Calculated properties

Calculations on Sr₃Pd₂O₅ (Immm, no. 71) with HSE06 yield a calculated E_g^dir of 1.56 eV and a calculated E_g^SOC of 1.47 eV.